Calculations on the reaction Mo(MeCp)(CO)2(NO) → O* + C8H7MoNO2* (Mo(MeCp)(CO)2(NO) = dicarbonyl(methylcyclopentadienyl)(nitrosyl)molybdenum) at a full inhibitor layer of bis(dimethylamino)dimethylsilane (bound by SiMe2(NMe2)2 → SiC4H12N* + C2H6N*; 1.3 per nm²) on bare W(110) (1.48 nm² cell) with r²SCAN+rVV10 (remark: not checked against measurements; an unconfirmed saddle; the inhibitors move aside, over an unknown barrier) yield a TS energy relative to separated reactants of -0.74 eV. With r²SCAN ΔSCF, we obtain for a hydroxyl's O at interstitial H (charge +1) in amorphous phase of In-Ga-Zn-O with 5:1:3 cation stoichiometry (remark: a learned potential made the glass; without the cell's charged background, about 0.2 eV higher per unit of positive charge; some sites aren't minima in HSE06; some sites include a lasting rearrangement of the glass) a ΔEB(O 1s) relative to the O average in the defect-free film (mean of 16 sites) of 1.41 eV, an O 1s core-level binding energy shift relative to the O average in the defect-free film (minimum over 16 sites) of 0.69 eV, an O 1s chemical shift with respect to the average O 1s binding energy in the defect-free film, highest of 16 sites of 2.03 eV, an O 1s core-level shift (CLS) from the mean O 1s binding energy of the defect-free film, averaged over the 6 sites with 2 In and 1 Zn nearest neighbours of 1.41 eV and an average O 1s chemical shift for oxygen bonded to 3 In (5 sites, relative to the mean oxygen binding energy in the defect-free film) of 1.38 eV. Calculations on a gain peak (mostly the symmetric stretch of H bonded to B and Ge) in the infrared difference spectrum (after less before, reacting groups only, field normal to the surface, 20 cm-1 line width) of the step B2H6(g) → BH3* + BH3(g) (at the two atoms of one dimer (bare Ge and bare Ge)) on otherwise H-covered Si(001)-2×1, with its top layer of Ge (in-plane cell area of 2.4 nm²) with r²SCAN+rVV10 (remark: not checked against measurements; this method's intensities are noisy on Si and Ge, and weak ones by twofold or more; the product may have lower forms) yield a ΔIIR gained per cell (equal-height single line) of 8.3 km/mol. With r²SCAN+rVV10, we obtain for the reaction N-H* + SiMe3(OMe) → N-SiMe3* + MeOH (SiMe3(OMe) = methoxytrimethylsilane) on non-crystalline Si₃N₄ with 4.3 surface NH₂ and 4.3 surface NH per square nanometer (A = 1.16 nm² per cell) (remark: its edge-sharing tetrahedra may be unusually reactive; one patch of a glass that a learned potential made; the slab has a lower form) a r(Si–N) for the bond formed, product structure of 1.74 angstrom. With r²SCAN+rVV10, we obtain for the reaction Cl* + H* → HCl(g) (recombinative desorption) at neighbouring atoms of two dimers in one row (Ge-Cl and Ge-H) on otherwise H-covered Ge/Si(001)-(2×1) with 1 ML Ge (A = 2.36 nm² per surface cell) (remark: not checked against measurements) a reaction energy to the separated products of 2.41 eV. Calculations on the reaction [I]* + HfCp(NMe2)3 → NMe2* + [I]Hf(C5H5)(NMe2)2 (HfCp(NMe2)3 = (cyclopentadienyl)tris(dimethylamido)hafnium) at a full inhibitor layer of iodoethane (bound by EtI → C2H5* + I*; 2.7 per nm²) on clean Cu(111) surface (A = 1.48 nm² per cell) with optB88-vdW//r²SCAN+rVV10 (remark: not checked against measurements; from a constrained structure, not a true saddle) yield a TS energy relative to separated reactants of 1.06 eV and an activation energy Ea referenced to the adsorbed state of 2.01 eV. Calculations on wurtzite-structure AlN containing 16.7 at.% zinc and 16.7 at.% zirconium relative to total cations ((0001) film, 0% epitaxial strain, one Al₃₂Zn₈Zr₈N₄₈ SQS supercell, single-domain state) with DFT-PBEsol (remark: not checked against measurements) yield a piezoelectric tensor element e33 of 2.22 C/m², a piezoelectric tensor element e31 of -0.71 C/m², a piezoelectric tensor element e15 of -0.34 C/m² and a clamped-film piezoelectric coefficient e31,f of -1.83 C/m². Calculations on diffusion of oxygen-site chlorine via oxygen vacancies in monoclinic O₂Zr [P2₁/c, No. 14] (path: the lowest for long-range travel within one plane, charge +1) with DFT-PBEsol (remark: a rival form or path lies close; not checked against measurements) yield a lowest principal component of the activation elastic dipole tensor, transition state minus the orientation average of the ground state (positive if the crystal expands) of -12.5 eV, an intermediate principal value of the saddle-point elastic dipole tensor relative to the orientation-averaged ground state (positive = expansive) of 1.7 eV and a highest principal value of the activation elastic dipole tensor (saddle point minus orientation-averaged ground state, positive for expansion) of 13.4 eV. Calculations on a Si atom (in F3Si; bonded to 3 F, and to O of the surface) of reacted SiF4 (split into F3Si (on O) and F (on Mo)) on O-covered Mo(110) (0.50 ML, threefold sites, 2×1) (at a coverage of 0.89/nm²) with r²SCAN ΔSCF on r²SCAN+rVV10 geometries (remark: its lab check passed, but had no case like this; other products may be lower) yield a Si 2p3/2 binding energy (referenced to the Fermi level, calibrated to one measured line) of 104.10 eV. With optB88-vdW//r²SCAN+rVV10, we obtain for H2O adsorbed on a full inhibitor layer of methanesulfonic acid (bound by MeSO3H + OH* → CH3SO3* + H2O; 3.4 per nm²) on amorphous SiO₂ with 4.1 OH/nm² (A = 1.45 nm² per cell) (remark: r2SCAN+rVV10 missed its lab check on layers' densities and losses; one patch of a glass that a learned potential made; the slab has a lower form) a ΔE_ads for the molecularly adsorbed state (negative = stable) of -0.63 eV. Calculations on the ligand redistribution SiCl(CH₃)₃(g) + Al(CH₃)₃(g) → Si(CH₃)₄(g) + Al(CH₃)₂Cl(g) with ωB97M-V//ωB97X-D3(BJ) (remark: not checked against measurements) yield an enthalpy barrier at 298 K with respect to the free reactants on the singlet potential energy surface of 88.0 kJ mol⁻¹. Calculations on zinc blende Al0.83Sc0.17N with compensating vacancies on 4.17% of the cation sites and compensating vacancies on 4.17% of the N sites (stress-free, one quasi-random Al38Sc8N46 cell) with DFT-PBEsol yield an a lattice parameter of 4.464 angstrom.